{"compound": "YNiGa2", "space_group": "Cmcm", "method": "r2SCAN", "plasma energy [eV]": 4.0, "root mean square Fermi speed [×10⁶ m/s]": 0.55, "states of both spins at Fermi level [per eV per atom]": 0.34, "electron phonon coupling lambda": 0.29, "transport electron phonon coupling": 0.31, "phonon energy below which half of the transport coupling lies [meV]": 15}
{"compound": "ZrPd2Pt5", "space_group": "I4/mmm", "method": "r2SCAN", "plasma energy (a) [eV]": 4.4, "plasma energy (c) [eV]": 3.0}
{"compound": "PrRu3B2", "space_group": "P6/mmm", "method": "r2SCAN", "plasma energy [eV]": 4.5, "root mean square Fermi speed [×10⁶ m/s]": 0.42, "states of both spins at Fermi level [per eV per atom]": 0.59, "electron phonon coupling lambda": 0.63, "transport electron phonon coupling": 0.69, "phonon energy below which half of the transport coupling lies [meV]": 16}
{"compound": "BaSi6", "space_group": "Cmcm", "method": "r2SCAN", "plasma energy [eV]": 4.4, "root mean square Fermi speed [×10⁶ m/s]": 0.64, "coupling weighted logarithmic mean phonon energy [meV]": 19, "coupling weighted root mean square phonon energy [meV]": 28, "lambda times mean square phonon energy [meV²]": 490, "phonon energy below which half of lambda lies [meV]": 19}